Calculated properties

amorphous In-Ga oxide (In:Ga = 3:1), In atom (neighbours O at 2.08, 2.08, 2.14, 2.18 and 2.29 Å; nearest metal In at 3.11 Å; 3.27 Å from the defect) at an O vacancy with one H 3.2 Å away (charge 0; as H on metal; the missing O was bonded to 4 In; the metals nearest to the vacant site are In at 1.9 Å, In at 2.0 Å, In at 2.4 Å, In at 3.8 Å and In at 3.8 Å); r²SCAN (remark: a learned potential made the glass; it may ionize in a larger cell; this form is never the stable one in HSE06); s-projected atomic spin population (PAW sphere) 0.006 electrons; p-projected spin density integrated over the atomic PAW sphere 0.004 electrons; spin-up minus spin-down d occupation in the atom's PAW sphere 0.001 electrons
amorphous Si$_3$N$_4$ surface terminated with 4.3 NH$_2$ and 4.3 NH groups per nm², band of the symmetric N-H stretch of hydrogen-bonded NH2 bonded to Si (one mode per cell) at the reacting site before the step N-H* + Hf(NMe2)4 → N-Hf(NMe2)3* + HNMe2, computational cell 1.2 nm² in area; r2SCAN+rVV10 (remark: not checked against measurements; one small patch, and a learned potential made the glass); IR intensity per cell with the field normal to the surface 2.3 km/mol
clean m-ZrO$_2$(-111), intact adsorbed SiH2(NHtBu)2, surface coverage 0.75 nm⁻²; r2SCAN on r2SCAN+rVV10 geometries; adsorbate-induced vacuum level shift relative to the adsorbate-free surface -0.63 eV
TiTaN2 (space group I41/amd), Rh migration by the vacancy mechanism, an ordered alloy, on N's site, paired with a vacancy of N; PBEsol on r2SCAN geometries (remark: not checked against measurements; activation energies built on it missed their lab check); E$_m$ (3D) 2.73 eV; maximum saddle-point energy of the dopant-moving jumps, with the lowest dopant–vacancy pair as zero 1.21 eV
α-quartz SiO$_2$(10-10) with 7.6 vicinal silanols per nm², etch step (*O)SiF3 + HF(g) + H2O(g) → *OH + H2O(g) + SiF4(g) (HF breaking the last Si-O back bond, with H2O as the proton's relay; once the site has reacted with 2 HF), simulation box with 1.31 nm² in-plane area; HSE06-D3(BJ)//r2SCAN+rVV10 with a CCSD(T) cluster correction (remark: not checked against measurements); co-adsorption energy of the two reactant molecules (negative if bound) -1.12 eV; relative energy of the separated products (separated reactants = 0) -0.18 eV; energy of reaction from infinitely separated reactants to surface-bound products prior to desorption -0.67 eV; desorption energy E$_{des}$ of both gas-phase products 0.50 eV
amorphous SiO$_2$ with one OH group per six Si atoms (Si$_{36}$O$_{75}$H$_6$ model), reaction Si-O + CH3OH → Si-OCH3 + H-O of one molecule with one Si-O bond, at a typical Si–O–Si linkage of 156°, breaking bond 1.61 Å, target Si bonded to 4 O, leaving O to 2 Si; r2SCAN on r2SCAN+rVV10 geometries (remark: barely checked against measurements; the glass is a bond-switching model; probably about 0.2 eV too low, to judge by coupled cluster on molecules); transition-state energy relative to the gas-phase molecule and pristine glass 1.90 eV; energy barrier relative to the most stable pre-reaction complex at the bond 2.04 eV
bare (110)-oriented tantalum surface, Si atom (in C4H12NSi; bonded to N and 2 C, and to 3 Ta of the surface) of reacted SiMe2(NMe2)2 (split into C4H12NSi (on Ta), C2H5N (on Ta) and H (on Ta)), surface coverage 0.81 nm⁻²; r2SCAN+rVV10 (remark: other products may be lower); Si–N bond length 1.86 Å; smallest bond length d(Si–C) 1.89 Å; longest Si–C bond 1.91 Å; minimum Si–Ta bond distance to the substrate 2.72 Å; maximum bond length r$_{max}$(Si–Ta_surf) 2.80 Å; z coordinate relative to the highest non-hydrogen atom of the slab without adsorbate 2.2 Å
amorphous oxide with a metal composition of In:Ga:Zn = 1:3:6, O atom (neighbours Ga at 1.82 Å (which has 4 O), Ga at 1.83 Å (3 O), Zn at 2.08 Å (4 O); 2.69 Å from the defect) at an O vacancy holding one H (charge +1; as H on metal; the missing O was bonded to 2 Ga and 1 Zn; nearest metals Ga at 1.8 Å, Ga at 1.8 Å, Zn at 2.6 Å, Zn at 3.2 Å and Ga at 3.4 Å); LAK on r2SCAN geometries (remark: such values missed their lab check; a learned potential made the glass); ¹⁷O quadrupole coupling C_Q (eQV_zz/h) 5.47 MHz; quadrupolar asymmetry parameter η$_Q$ 0.57
initially bare Au(111), after adsorbing 1.1 F per nm², reaction HF(g) → F(surface) + 1/2 H2(g), 0.87 nm² cell; r2SCAN+rVV10 (remark: this method missed its lab check); mean ΔE$_{rxn}$ from zero up to this coverage 0.77 eV
aqueous cleavage of the Si-Si bond of Si(OH)-Si across the dimer of a nine-atom cage cut from Si(100) and capped with H (a cluster model of silicon) by F⁻, plus 3 explicit H2O, etchant conc. 1 M, proceeding associatively; ωB97M-V/SMD//B3LYP-D4 (remark: this method missed its lab check); ΔG‡ at 25 °C (maximum rise in G from the reactants or any prior minimum) 36.3 kJ/mol; log10 of the Eyring rate constant per bond (s⁻¹) at 25 °C and 1 M etchant 6.4; common logarithm of the per-bond second-order rate constant k$_2$ in L mol⁻¹ s⁻¹ (Eyring theory, 25 °C, infinite dilution) 6.4
Cu diffusion along the coincidence interface of Ru(0001) with Ti(0001), 16:13 coincidence cell, rotation angle 13.9°, Ti strained by 2.2% and 2.2%; PBEsol (remark: the same calculation in r2SCAN missed its lab check; an idealized interface; metastable, as the host can rebuild around the defect); ΔE of the Cu interstitial or interstitialcy vs. the most stable Cu configuration there 0.16 eV
Si$_3$H$_8$* dissociation into SiH$_3$SiH$_2$SiH$_2$* and H* on the Si-terminated (112) surface of tetragonal WSi$_2$ with 12.9 preadsorbed O atoms per nm², slab area 1.24 × 10⁻¹⁴ cm² per cell; RPBE//rev-vdW-DF2 (remark: the surface itself rearranges; it may split as it lands; may include a further rebuilding of the surface; the reactant is unbound in this method, so this means little); E$_a$ from the adsorbed reactant 1.36 eV
amorphous In-Ga oxide (In:Ga = 2:1), O atom (neighbours Ga at 1.90 Å (which has 5 O), Ga at 1.98 Å (6 O), In at 2.25 Å (6 O), In at 2.29 Å (6 O)), defect-free, quenched sample 2, 1 eV broadening, energy scale calibrated to ZnO's measured peak; LAK with a full core hole on r2SCAN geometries (remark: such values missed their lab check; a learned potential made the glass); O K-edge XANES onset energy at σ = 0.25 Mb 532.47 eV; center of gravity of the O K-edge absorption from 528 to 548 eV 538.66 eV; O K-edge NEXAFS peak position (1st of 2) 534.9 eV; O K-edge photoabsorption peak location (no. 2 of 2) 539.4 eV
Li/Si co-doped zinc-blende AlN (4.17% Li and 8.33% Si, as fractions of cation sites), 0 GPa, Al$_{42}$Si$_4$Li$_2$N$_{48}$ quasirandom supercell, single configuration; PBEsol (remark: not checked against measurements); a-axis lattice constant 4.365 Å
a Si dangling bond (backed by two Si and one O) near the interface of SiO2 on Si0.75Ge0.25(001) strained to Si, 0.7 Å into the Si0.75Ge0.25 from interface 2, total charge 0, reaction: Si• + H2O → Si-OH + H; HSE06 + transition-state theory with a kT/h prefactor (remark: one path at one site in one model; the bonds that change differ from those named; the released atom ends up bonded, not free; an end point may not be fully relaxed; only one step of a longer route, starting from an intermediate; not checked against measurements); log10 of the backward rate constant in s⁻¹, including ZPE correction, at 125 °C 1.1; log10 of the backward rate constant in s⁻¹, including ZPE correction, at 400 °C 6.2
zinc-blende CdTe (space group F-43m), Pb on Cd's site, net spin 0 μB at charge +2 and 1 μB at charge +1; HSE06; mass-weighted displacement ΔQ between charge states +2 and +1 3.49 amu^½ Å; largest single-atom relaxation between charge states +2 and +1 0.12 Å
cubic O$_3$Y$_2$, Si$_{Y}$-Al$_{Y}$ associate, charge -1, on the Y site with 6 O at 2.28 Å and the Y site with 6 O at 2.25 to 2.33 Å, atom: Al with 4 O at 1.79 to 1.88 Å, part of the defect; r2SCAN ΔSCF (remark: such values missed their lab check, which had only other elements); Al 2p core-level binding energy shift relative to substitutional Al on the Y site in charge state 0 -0.71 eV; initial-state contribution to the Al 2p core-level shift relative to substitutional Al on the Y site in charge state 0 -0.74 eV; final-state component of the Al 2p CLS (vs. Al_Y with q = 0) 0.03 eV
reaction HI* + O* → OH* + I* on Al/Cu-terminated θ-CuAl2(101); harmonic transition-state theory on optB88-vdW//rev-vdW-DF2 (remark: the same calculation in rev-vdW-DF2 missed its lab check on barriers); log10 of the forward rate constant in s⁻¹ at 200 °C, per site at unit coverages 10.4; log10 of the forward rate constant in s⁻¹ at 300 °C, per site at unit coverages 10.6; log10 of the forward rate constant in s⁻¹ at 400 °C, per site at unit coverages 10.8; lg(k$_{rev}$/s⁻¹) at 300 °C, site-normalised, unit coverages 4.7
OZn, Li$_{i}$-Ag$_{Zn}$ associate, charge 0, Cs symmetry, atom: the defect's Li, with 3 O, 5 Zn and 1 Ag as neighbours; r²SCAN; largest principal self-force constant with all other atoms frozen 11.7 eV/Å²; self-force constant along the middle principal axis with the rest of the lattice frozen 5.87 eV/Å²; lowest eigenvalue of the single-atom Hessian (all other atoms frozen) 3.13 eV/Å²
GaF$_3$(01-12) with one added GaF$_3$ unit, reaction Ga(NMe2)2* + F* + Ga(NMe2)3(g) → Ga(NMe2)3* + GaF(NMe2)2(g) at the added Ga atom (originally bonded to 6 F), periodic surface cell, 2.01 nm² in area; HSE06-D3(BJ)//r2SCAN+rVV10 (remark: not checked against measurements; a state may be metastable); ΔE$_{rxn}$ for the ligand-uptake step 0.15 eV
amorphous LaAlO$_3$ network, one Ne atom; PBE0-D3(BJ) on r2SCAN+rVV10 geometries (remark: not checked against measurements; a learned potential made the glass; in some cells a structure isn't fully relaxed, or a lower site may be missing); solution energy E$_{sol}$ at the lowest-energy site (gas-phase reference, negative = bound, median over 5 simulation cells) 0.44 eV
gaseous BMeI, name: iodo(methyl)boron; G0W0@ωB97X-D3(BJ)//ωB97X-D3(BJ) (remark: not checked against measurements); IE of occupied level 7, numbered from the top with degenerate levels merged 14.8 eV; IE of occupied level 8, numbered from the top with degenerate levels merged 15.1 eV; IE of occupied level 9, numbered from the top with degenerate levels merged 15.6 eV; IE of occupied level 10, numbered from the top with degenerate levels merged 21.7 eV; IE of occupied level 11, numbered from the top with degenerate levels merged 23.2 eV
interstitial O near the interface of SiO$_2$ on Si$_{0.5}$Ge$_{0.5}$(001) strained to Si, depth 0.1 Å in Si$_{0.5}$Ge$_{0.5}$ (interface 1), 2-fold Si coordination for q = 0, 2-fold for q = -2; HSE06 (remark: one site in one model; one charge is only metastable; its rebonding leaves an atom further out short of a bond; this method missed its lab check); thermodynamic transition level ε(0/-2) relative to the valence band maximum of amorphous SiO$_2$ 5.76 eV; E$_{CBM}$(a-SiO$_2$) − ε(0/-2) 1.71 eV
diffusion of the pair of substitutional P and a vacancy on Si sites along the coincidence interface of tetragonal WSi2(110) with Ti-terminated TiN(111), matched at 4:9 surface cells, rotated by 0.2°, TiN strained by 1.2% and 0.4%; PBEsol (remark: the same calculation in r2SCAN missed its lab check; an idealized interface); migration activation energy E$_a$,m parallel to [-111] 2.63 eV; migration activation energy in-plane, at right angles to [-111] 2.63 eV; minimum migration barrier over directions, relative to the bulk value 1.67 eV; migration barrier in the easiest direction minus the bulk's, plus the segregation energy 0.50 eV
amorphous InGaZnO4 (cooled at 3 K/ps), In atom (neighbours O at 2.07, 2.15, 2.18, 2.19, 2.22 and 2.24 Å; nearest metal Zn at 3.02 Å; 3.31 Å from the defect) at an O vacancy with one H 4.1 Å away (charge 0; as H on metal; the missing O was bonded to 1 In, 1 Ga and 1 Zn; the metals nearest to the vacant site are In at 2.2 Å, Zn at 2.3 Å, In at 2.5 Å, Zn at 2.5 Å and Zn at 3.2 Å); r²SCAN (remark: not checked against measurements; a learned potential made the glass; the structure isn't a minimum in HSE06; it may ionize in a larger cell; this method's Ga and In couplings were 30 to 70% too small in two measured radicals; the isotropic part lacks core polarization; this form is never the stable one in HSE06); A$_{iso}$(¹¹⁵In) 167 MHz; weakest principal hyperfine coupling to the indium-115 nucleus 164 MHz; intermediate-magnitude principal value of the ¹¹⁵In hyperfine tensor 164 MHz; principal value of A(¹¹⁵In) with the largest magnitude 171 MHz
α-Al$_2$O$_3$(0001) (hydroxylated, bridging OH: 15.3 nm⁻²), band of the antisymmetric Si-C stretch of CH3 bonded to Si (one mode per cell) at the reacting site after the step O-H* + O-SiMe2(NMe2)* → (O)2SiMe2* + HNMe2 (earlier: SiMe2(NMe2)2 binds at O-H and loses NMe2 as HNMe2), computational cell 1.4 nm² in area; PBEsol (remark: the product may have lower forms); average length of the stretching bonds 1.883 Å
Si vacancy with added H near the interface of HfSiO$_4$ on Si(001), interface 1 (HfSiO$_4$ on the upper Si(001) face), 3.1 Å into the Si; HISS (remark: one site in one model; includes a wider rearrangement of the stack; the defect moves or rebonds away from this site; not checked against measurements); H binding energy at fixed charge state q = 0 (free-atom reference, positive = bound) 1.88 eV; H binding energy at fixed charge state q = -1 (free-atom reference, positive = bound) 2.53 eV; binding energy referenced to a single H atom in vacuum (Fermi level midway between the Si VBM and CBM, positive for exothermic binding) 1.88 eV; energy gained on binding a free hydrogen atom when the Fermi level lies at the conduction band minimum of silicon 2.24 eV
cuprite (Cu$_2$O), Na$_{Cu}$-Cl$_{O}$ associate, net charge +1 e; r²SCAN (remark: such values missed their lab check, which had only other elements); initial-state Cu 2p core-level shift (CLS, binding-energy scale) from pristine bulk for one atom in the shell 4.8 Å from the defect center, higher in value of the shell's 2 site classes 0.68 eV; Cu 2p XPS binding energy shift from the pristine host (initial-state approximation, one atom 5.9 Å away from the defect center) 0.78 eV
InAl3P4 (space group P-43m), interstitial Ti, an ordered alloy; r²SCAN (remark: the spin is unsure; a lower state may be missing); μ_Ti in the PAW sphere at defect charge state q = +1 1.81 μ_B
aqueous-phase scission of the indium–nitrogen bond in InCl$_2$(H$_2$O)-NH$_2$ (a molecular model for InN) by HF, 3 extra explicit H2O, [etchant] = 1 M, incoming ligand coordinates to the metal first; ωB97M-V/C-PCM//B3LYP-D4 (remark: this method missed its lab check; includes the metal's uptake of water; the metal may hold too few waters); ΔG of the product complex vs. separated reactants (25 °C) -32.6 kJ/mol
freestanding (111)-oriented nonpolar Pbcn Hf$_{0.5}$Zr$_{0.5}$O$_2$ thin film with a thickness of 2 cation layers, hkl relative to a 4.9 Å × 5.7 Å × 5.2 Å cell, alternating Hf and Zr cation planes, unpassivated; one-shot HSE06 on r2SCAN+rVV10 orbitals and geometries (remark: not checked against measurements; it may have no barrier to the lower form; only metastable; the k-mesh can miss a band edge); depth of the valence band maximum below the higher of the two surface vacuum levels 7.89 eV; ionization energy (IE) on the side with the lower vacuum energy 7.67 eV; E$_{EA}$ on the high-vacuum-level side of the film 2.43 eV; EA (lower-vacuum-level face) 2.22 eV
4H-CSi, P$_{C}$-Be$_{Si}$ associate, most stable configuration of each charge state; HSE06 (remark: not checked against measurements); lowest principal value of the elastic dipole tensor for q = -1, E$_F$ = E$_{VBM}$ (positive = expansive) 11.3 eV; middle eigenvalue of the elastic dipole tensor, charge state -1, E$_F$ at the valence band maximum (positive for lattice expansion) 12.2 eV; maximum eigenvalue of the elastic dipole tensor P$_{ij}$ for q = -1 and E$_F$ = E$_{VBM}$ (positive = expansive) 16.2 eV